DFT results

compound & system & functional & remark & surface formation energy [J m-2] \\
\hline
delta1-molybdenum mononitride(11-20) surface & 10.0-Å-thick slab & DFT-LDA & doubtful: it includes the strain energy of another functional's geometry & 2.45 \\